Calculated properties

We ran HSE06 on r2SCAN geometries on the P42/mnm phase of SnO2 containing 1.1×10²¹ titanium atoms per cm³ in place of 4.17% of its tin atoms (periodically repeated neutral dopants, lattice constants fixed at the undoped r2SCAN values, no SOC) (remark: not checked against measurements) and found that its ratio of doped to pristine conduction band velocity where EF would lie with one electron per dopant, corrected for the array's zone folding is 0.91, its fraction of spectral weight remaining in the unfolded conduction band at the one-electron-per-dopant filling level is 78 %, its relative Ti weight in conduction-band states at the one-electron-per-dopant filling level is 7.8 % and its conduction-band character from the original atom on the dopant site before substitution, at the one-electron-per-dopant Fermi level is 2.3 %.
When GaN:Si (P63mc, [Si] = 2.7×10²¹ cm⁻³, 6.25% of N sites) (periodically repeated neutral dopants, lattice constants fixed at the undoped r2SCAN values, no SOC) is calculated with r²SCAN (remark: not checked against measurements), the band velocity relative to the undoped band's (corrected for the array's band folding, valence band, at the level that one hole per dopant would reach) is 0.97, the spectral weight remaining in the unfolded VB where the Fermi level would lie for one hole per dopant is 55 %, the share of the band on Si (valence band, at the level that one hole per dopant would reach) is 0.2 % and the share of the band on the replaced atom before doping (valence band, at the level that one hole per dopant would reach) is 4.8 %.
We ran HSE06 on r2SCAN geometries on indium-doped 4H-SiC (P6_3mc) containing 3.0×10²¹ cm⁻³ of substitutional In_C (6.25% of that sublattice) (charge-neutral periodic doping, hexagonal site bonded to 4 silicon atoms, cell fixed to the undoped r2SCAN lattice, dopant site symmetry 3m, no spin-orbit interaction) (remark: not checked against measurements; another form is close in energy, and other methods may prefer it) and found that its band velocity relative to the undoped band's (corrected for the array's band folding, valence band, at the level that one hole per dopant would reach) is 0.74, its spectral weight remaining in the unfolded VB where the Fermi level would lie for one hole per dopant is 64 %, its share of the band on In (valence band, at the level that one hole per dopant would reach) is 0.3 % and its share of the band on the replaced atom before doping (valence band, at the level that one hole per dopant would reach) is 4.6 %.
We ran r²SCAN on 4H-SiC (P63mc) with In on 2.08% of the Si sites (1.0×10²¹ cm⁻³) (periodic array of neutral dopants, site beside 4 C (hexagonal), at the undoped r2SCAN lattice, site symmetry 3m, no spin-orbit coupling) (remark: not checked against measurements; another form is close in energy, and other methods may prefer it; the mass is rough, as the band is strongly mixed) and found that its band velocity at the Fermi surface normalized to the undoped band's (corrected for the dopant array's band folding) is 0.73.